Calculated properties

| crystal | symmetry | case | functional | result |
|---|---|---|---|---|
| cubic InCr4NiSe8 | F-43m | +2.25% uniaxial strain along [001] | DFT (r2SCAN) | magnetic moment per atom 0.93 Bohr magnetons per atom |
| Mo15Sn2Se19 | R-3c | - | r2SCAN+rVV10 | volume 21.8 Å3/atom |
| AuAlGeSe4 | I-4 | - | MS2 | calculated VBM–CBM gap 1.21 eV |
| orthorhombic BaScCuSe3 | Cmcm | +3% uniaxial strain along [100] | DFT (PBEsol) | reciprocal of the direction-averaged inverse hole effective mass 0.387 mₑ; E_strain 5.969 meV atom⁻¹; uniaxial normal stress (compression negative) 2.761 GPa |
| corundum-type Mg4Ta2O9 | - | - | DFT (r2SCAN) | CBM effective mass 1.27 mₑ |
| CuGeF6 | P-31c | - | DFT (r2SCAN) | magnetic moment per atom 0.12 Bohr magnetons per atom |
| tetragonal Ti2Rh | I4/mmm | +3% uniaxial strain along [001] | DFT (PBEsol) | volume 15.0 Å3/atom |
| hexagonal manganese metal | P63/mmc | - | DFT (LDA) | density of states within about 0.2 eV of the Fermi energy 1.360 states/eV per atom |
| trigonal ZrMo2S8 | P-3m1 | - | r2SCAN+D3(BJ) | CBM effective mass 0.72 mₑ |
| tetragonal Mg3NbAu4 | P4/mmm | +2% biaxial strain in the (001) plane | DFT (r2SCAN) | lattice strain Δd/d_0 of the (001) planes -3.056 % |
| monoclinic CaMg5InGa | C2/c | - | DFT (PBEsol) | enthalpy of formation -0.17 eV/atom |
| CrCo3 | I4/mmm | - | MEAM (force field) | volume 11.1 Å3/atom |